First-principles data

| Compound | Symmetry | System | Method | Remark | Result |
|---|---|---|---|---|---|
| GaRu3NiY4 | Cm | - | HSE | doubtful: it includes the strain energy of another functional's geometry | energy of formation -0.5 eV per atom |
| LiGdS2 | R-3m | - | B3LYP | - | computed band gap 2.8 eV |
| sigma-Ni2P2O7 | P21/c | (010) surface, 4.9 Å film | r²SCAN | not the ground state | net moment 0.4 μB per atom |
| ZrHfSSe3 | Cm | free-standing 2D crystal, 2 layers thick | HSE06@PBE | - | computed smallest direct gap 1.430 eV |
| VNb2TaO8 | P2/m | Sc substituting for Nb, 1 in 4 | r²SCAN | - | lattice constant a 4.732 Å; lattice constant b 3.086 Å; lattice constant c 9.536 Å; mean distance from the doped site to its 6 nearest neighbours 2.107 Å; change in volume per atom 0.036 % |
| Ba4N2HI | R-3m | Se substituting for I, 1 in 4 | r²SCAN | - | net spin moment of the cell 1 μB; largest spin moment on one atom 0.209 μB |
| In7Pd3 | Im-3m | - | GGA-PBEsol | - | density of states within about 0.4 eV of the Fermi level 0.253 states/eV per atom |
| lithium chloride | P63/mmc | (11-20)-oriented surface, 10.6 Å thick layer | SCAN | - | electron affinity 1.5 eV |
| AlZn3Zr4 | P4/mmm | (110)-oriented surface, 10.8 Å thick layer | r2SCAN+SOC | doubtful: it includes the strain energy of another functional's geometry | surface energy 1.7 J/m² |
| CoSrN2 | Cmce | - | HSE | - | computed band gap 0.0 eV |
| half-Heusler PbPtHf | - | (110)-oriented surface, 4.5 Å thick layer | GGA-PBEsol | - | work function 4.0 eV |
| In3Y6O2 | I4/mmm | (101)-oriented surface, 13.7 Å thick layer | r²SCAN | - | surface energy 1.0 J/m² |